First-principles data

- InAlN2 in Pna21: r2SCAN+rVV10 volume per atom 12.6 Å^3/atom